1. O diffusion along the Σ7 (111) twist grain boundary in fcc Cu: RPBE (remark: the same calculation in r2SCAN missed its lab check) ΔE for moving the solute from its most stable bulk Cu site to the segregation site (negative = downhill) -0.66 eV